Simulation summary

compound	space group	functional	result
Cs2Pd(SO4)2	P-1	r2SCAN shifted to the HSE06 gap	refractive index at long wavelengths 1.62; electronic permittivity 2.64; refractive index at 589 nm 1.65; birefringence at long wavelengths 0.130; birefringence at 589 nm 0.160; Abbe number 29
Li4Dy3ScS8	R-3m	r2SCAN shifted to the HSE06 gap	refractive index at long wavelengths 2.36; electronic permittivity 5.59; refractive index at 589 nm 2.50; birefringence at long wavelengths 0.109; birefringence at 589 nm 0.139; onset of direct absorption at 1 per μm 3.61 eV
La12SnGe4S28	P1	r2SCAN shifted to the HSE06 gap	refractive index at long wavelengths 2.52; electronic permittivity 6.35; refractive index at 589 nm 2.69; birefringence at long wavelengths 0.012; birefringence at 589 nm 0.014; onset of direct absorption at 1 per μm 2.53 eV
NaAmIrH6	F-43m	r2SCAN shifted to the HSE06 gap	refractive index at long wavelengths 2.47; electronic permittivity 6.12; refractive index at 589 nm 2.06; onset of direct absorption at 1 per μm 1.23 eV; calculated onset above band gap 0.01 eV; onset of direct absorption at 10 per μm 1.43 eV
NbVS4	Cmm2	r2SCAN+rVV10 shifted to the HSE06 gap	refractive index at long wavelengths 3.67; electronic permittivity 13.5; refractive index at 589 nm 3.10; birefringence at long wavelengths 0.662; birefringence at 589 nm 0.804; onset of direct absorption at 1 per μm 1.12 eV
C10H16ClCuN4S2	C2/c	r2SCAN+rVV10 shifted to the HSE06 gap	refractive index at long wavelengths 1.76; electronic permittivity 3.10; refractive index at 589 nm 1.80; birefringence at long wavelengths 0.142; birefringence at 589 nm 0.171; Abbe number 24
NaBa2LaS4	P2/m	r2SCAN+rVV10 shifted to the HSE06 gap	refractive index at long wavelengths 2.19; electronic permittivity 4.78; refractive index at 589 nm 2.31; birefringence at long wavelengths 0.072; birefringence at 589 nm 0.090; onset of direct absorption at 1 per μm 3.07 eV
RbUS4	C2/c	r2SCAN+rVV10 shifted to the HSE06 gap	refractive index at long wavelengths 2.38; electronic permittivity 5.64; refractive index at 589 nm 2.65; birefringence at long wavelengths 0.194; birefringence at 589 nm 0.421; onset of direct absorption at 1 per μm 1.85 eV
K4ZnBi2	C222_1	r2SCAN shifted to the HSE06 gap+SOC	refractive index at long wavelengths 2.75; electronic permittivity 7.58; refractive index at 589 nm 3.31; birefringence at long wavelengths 0.754; birefringence at 589 nm 1.020; onset of direct absorption at 1 per μm 1.15 eV
C12H14ClN5O2S	P-1	r2SCAN+rVV10 shifted to the HSE06 gap	refractive index at long wavelengths 1.76; electronic permittivity 3.09; refractive index at 589 nm 1.80; birefringence at long wavelengths 0.349; birefringence at 589 nm 0.389; Abbe number 26
NaPb2NpO6	P21/c	r2SCAN shifted to the HSE06 gap+SOC	refractive index at long wavelengths 2.27; electronic permittivity 5.13; refractive index at 589 nm 2.45; birefringence at long wavelengths 0.139; birefringence at 589 nm 0.161; onset of direct absorption at 1 per μm 2.28 eV
Ga(NH3)3F3	P2_1/c	r2SCAN+rVV10 shifted to the HSE06 gap	refractive index at long wavelengths 1.50; electronic permittivity 2.26; refractive index at 589 nm 1.51; birefringence at long wavelengths 0.010; birefringence at 589 nm 0.010; Abbe number 87
UO3	P212121	r2SCAN shifted to the HSE06 gap	refractive index at long wavelengths 2.27; electronic permittivity 5.17; refractive index at 589 nm 2.37; birefringence at long wavelengths 0.136; birefringence at 589 nm 0.123; Abbe number 17
Rb3YF6	I4/mmm	r2SCAN shifted to the HSE06 gap	refractive index at long wavelengths 1.38; electronic permittivity 1.90; refractive index at 589 nm 1.39; birefringence at long wavelengths 0.005; birefringence at 589 nm 0.005; Abbe number 89
ordered Ba0.75Sr0.25Po	Cmmm	r2SCAN+rVV10 shifted to the HSE06 gap	refractive index at long wavelengths 2.48; electronic permittivity 6.14; refractive index at 589 nm 2.77; birefringence at long wavelengths 0.002; birefringence at 589 nm 0.004; onset of direct absorption at 1 per μm 2.55 eV
La2ZnTiO6	R-3	r2SCAN shifted to the HSE06 gap	refractive index at long wavelengths 2.15; electronic permittivity 4.64; refractive index at 589 nm 2.20; birefringence at long wavelengths 0.063; birefringence at 589 nm 0.066; Abbe number 33
Cs3PdO2	Pnnm	r2SCAN+rVV10 shifted to the HSE06 gap	refractive index at long wavelengths 2.04; electronic permittivity 4.15; refractive index at 589 nm 1.93; birefringence at long wavelengths 0.066; birefringence at 589 nm 0.391; onset of direct absorption at 1 per μm 1.80 eV
Ca2BiO4	Fd-3m	r2SCAN shifted to the HSE06 gap	refractive index at long wavelengths 2.29; electronic permittivity 5.23; refractive index at 589 nm 1.79; onset of direct absorption at 1 per μm 1.32 eV; calculated onset above band gap 0.29 eV; onset of direct absorption at 10 per μm 1.55 eV
BiAsSe3	P2_1/m	r2SCAN+rVV10 shifted to the HSE06 gap	refractive index at long wavelengths 4.29; electronic permittivity 18.4; refractive index at 589 nm 5.25; birefringence at long wavelengths 1.030; birefringence at 589 nm 1.376; onset of direct absorption at 1 per μm 1.19 eV
CsAuF6	R-3	r2SCAN shifted to the HSE06 gap	refractive index at long wavelengths 1.67; electronic permittivity 2.78; refractive index at 589 nm 1.70; birefringence at long wavelengths 0.008; birefringence at 589 nm 0.008; Abbe number 31
La3BeCrS7	P6_3	r2SCAN shifted to the HSE06 gap	refractive index at long wavelengths 2.57; electronic permittivity 6.61; refractive index at 589 nm 2.83; birefringence at long wavelengths 0.030; birefringence at 589 nm 0.093; onset of direct absorption at 1 per μm 2.24 eV
C3H3KO3	P2_1/c	r2SCAN+rVV10 shifted to the HSE06 gap	refractive index at long wavelengths 1.53; electronic permittivity 2.34; refractive index at 589 nm 1.55; birefringence at long wavelengths 0.179; birefringence at 589 nm 0.192; Abbe number 50
AcMoO4	I4_1/a	r2SCAN+U shifted to the HSE06 gap	refractive index at long wavelengths 2.11; electronic permittivity 4.47; refractive index at 589 nm 2.19; birefringence at long wavelengths 0.058; birefringence at 589 nm 0.187; onset of direct absorption at 1 per μm 1.99 eV
C15H10N4O2	P-1	r2SCAN+rVV10 shifted to the HSE06 gap	refractive index at long wavelengths 1.86; electronic permittivity 3.47; refractive index at 589 nm 1.93; birefringence at long wavelengths 0.450; birefringence at 589 nm 0.512; Abbe number 17